First-principles data

Q: What does r2SCAN meta-GGA give for S incorporated on the P sublattice in LaNi2P2 (I4/mmm) (doped with 25% sulfur)?
A: The a-axis lattice constant is 3.846 angstrom, the unit-cell parameter c is 10.95 angstrom, the mean dopant–neighbour distance over the 5 closest atoms is 2.467 angstrom and the atomic volume change ΔΩ/Ω0 is 4.887 %.

Q: What does rev-vdW-DF2 give for a 2D slab of GeSb2Se4 (+2.4% in-plane biaxial strain)?
A: The a-axis lattice constant is 4.083 angstrom and the thickness d from the bottommost to the topmost atom is 10.27 angstrom.